{"compound": "BMo3", "space_group": "Cmcm, No. 63", "method": "r2SCAN", "imaginary part of the interband dielectric function at 0.5 eV": 92, "imaginary part of the interband dielectric function at 0.75 eV": 65, "imaginary part of the interband dielectric function at 1 eV": 47, "imaginary part of the interband dielectric function at 1.25 eV": 41, "imaginary part of the interband dielectric function at 1.5 eV": 36, "imaginary part of the interband dielectric function at 2 eV": 33}
{"compound": "KO12P3U2", "space_group": "R-3c, No. 167", "method": "r2SCAN+U", "Vzz(K) [×10²¹ V/m²]": -2.25, "electric field gradient asymmetry η at the potassium nucleus": 0.12, "K quadrupolar coupling magnitude [MHz]": 3.28, "maximum potassium nuclear quadrupole resonance (NQR) frequency [MHz]": 1.65, "Vzz(P) [×10²¹ V/m²]": -0.35, "electric field gradient asymmetry η at the phosphorus nucleus": 0.88}